Simulation summary

* hexagonal Ge1 Rh1 Sc1 (space group P6̄2m): r2SCAN number of electrons in occupied 4p states per Ge atom 3.1, barycentre of the filled part of the Ge 4p band referenced to the Fermi energy -3.19 eV
* tetragonal Ge4 La2 Pt3 Ti1 (space group P4̄m2): r2SCAN number of electrons in occupied 5d states per La atom 2.1, barycentre of the filled part of the La 5d band referenced to the Fermi energy -2.72 eV, number of electrons in occupied 4f states per La atom 0.2, barycentre of the filled part of the La 4f band referenced to the Fermi energy -1.77 eV, number of electrons in occupied 3d states per Ti atom 2.8, barycentre of the filled part of the Ti 3d band referenced to the Fermi energy -1.49 eV
* HfNbGe2Sb2 (space group P4mm): r2SCAN number of electrons in occupied 5d states per Hf atom 3.3, barycentre of the filled part of the Hf 5d band referenced to the Fermi energy -2.55 eV, number of electrons in occupied 4d states per Nb atom 4.5, barycentre of the filled part of the Nb 4d band referenced to the Fermi energy -2.50 eV, number of electrons in occupied 4s states per Ge atom 1.3, barycentre of the filled part of the Ge 4s band referenced to the Fermi energy -8.91 eV
* tetragonal Ag1 Nb1 O4 Rb2 (space group I4̄): r2SCAN number of electrons in occupied 4p states per Rb atom 5.9, occupied Rb 4p band centre relative to the VBM -10.42 eV, number of electrons in occupied 4d states per Ag atom 9.9, occupied Ag 4d band centre relative to the VBM -1.92 eV, number of electrons in occupied 4d states per Nb atom 2.8, occupied Nb 4d band centre relative to the VBM -3.79 eV
* Sc2Zr3Sn4 (space group P21/c): r2SCAN number of electrons in occupied 3d states per Sc atom 1.8, barycentre of the filled part of the Sc 3d band referenced to the Fermi energy -1.45 eV, number of electrons in occupied 4d states per Zr atom 3.2, barycentre of the filled part of the Zr 4d band referenced to the Fermi energy -1.67 eV, number of electrons in occupied 5s states per Sn atom 1.4, barycentre of the filled part of the Sn 5s band referenced to the Fermi energy -7.73 eV
* tetragonal Au1 Ca1 Ga2 Pd1 (space group I4̄m2): r2SCAN number of electrons in occupied 4p states per Ga atom 2.5, barycentre of the filled part of the Ga 4p band referenced to the Fermi energy -3.03 eV
* trigonal Ag1 Cs1 F6 Ge1 (space group P312): r2SCAN number of electrons in occupied 5p states per Cs atom 6.0, occupied Cs 5p band centre relative to the VBM -6.14 eV, number of electrons in occupied 4d states per Ag atom 10, occupied Ag 4d band centre relative to the VBM -0.51 eV, number of electrons in occupied 4s states per Ge atom 0.5, occupied Ge 4s band centre relative to the VBM -8.56 eV
* monoclinic Cl6 K2 W1 (space group C2/m): r2SCAN+U+rVV10 number of electrons in occupied 3p states per K atom 6.0, occupied K 3p band centre relative to the VBM -12.49 eV, number of electrons in occupied 5d states per W atom 4.2, number of electrons in occupied 3p states per Cl atom 5.5, occupied Cl 3p band centre relative to the VBM -2.60 eV
* monoclinic B4 Nb3 W1 (space group Pm): r2SCAN number of electrons in occupied 4d states per Nb atom 4.1, barycentre of the filled part of the Nb 4d band referenced to the Fermi energy -3.46 eV, number of electrons in occupied 5d states per W atom 4.8, barycentre of the filled part of the W 5d band referenced to the Fermi energy -3.69 eV, number of electrons in occupied 2p states per B atom 2.5, barycentre of the filled part of the B 2p band referenced to the Fermi energy -4.85 eV
* orthorhombic Ag5 La6 Y1 (space group Cmmm): r2SCAN number of electrons in occupied 5d states per La atom 2.3, barycentre of the filled part of the La 5d band referenced to the Fermi energy -1.46 eV, number of electrons in occupied 4f states per La atom 0.1, barycentre of the filled part of the La 4f band referenced to the Fermi energy -1.33 eV, number of electrons in occupied 4d states per Y atom 1.9, barycentre of the filled part of the Y 4d band referenced to the Fermi energy -1.00 eV
* orthorhombic Pd2 Ru1 Se2 (space group Ibam): r2SCAN number of electrons in occupied 4d states per Pd atom 9.2, barycentre of the filled part of the Pd 4d band referenced to the Fermi energy -2.77 eV, number of electrons in occupied 4d states per Ru atom 7.2, barycentre of the filled part of the Ru 4d band referenced to the Fermi energy -2.89 eV, number of electrons in occupied 4p states per Se atom 4.2, barycentre of the filled part of the Se 4p band referenced to the Fermi energy -4.93 eV
* tetragonal Ge1 La1 Sc1 (space group P4/nmm): r2SCAN number of electrons in occupied 4s states per Ge atom 1.4, barycentre of the filled part of the Ge 4s band referenced to the Fermi energy -8.42 eV, number of electrons in occupied 4p states per Ge atom 3.2, barycentre of the filled part of the Ge 4p band referenced to the Fermi energy -2.22 eV
* orthorhombic Nb1 O7 Y3 (space group C222₁): r2SCAN number of electrons in occupied 4d states per Y atom 1.1, occupied Y 4d band centre relative to the VBM -2.42 eV, number of electrons in occupied 4d states per Nb atom 2.5, occupied Nb 4d band centre relative to the VBM -3.99 eV, number of electrons in occupied 2p states per O atom 4.9, occupied O 2p band centre relative to the VBM -2.04 eV
* monoclinic Ga1 Sn2 (space group C2/m): r2SCAN number of electrons in occupied 5p states per Sn atom 2.3, barycentre of the filled part of the Sn 5p band referenced to the Fermi energy -3.32 eV
* Ba3SrSn4O12 (space group Pmmm): r2SCAN number of electrons in occupied 2p states per O atom 5.2, occupied O 2p band centre relative to the VBM -1.76 eV
* GaRh2O6 (space group P42/mnm): r2SCAN number of electrons in occupied 2p states per O atom 4.8, barycentre of the filled part of the O 2p band referenced to the Fermi energy -3.76 eV